* In₂GaAlSbAs₃ [Cm]: PBE enthalpy of mixing ΔH_mix from the R3m end members In₂GaAlSb₄ and In₂GaAlAs₄ 0.308 meV atom⁻¹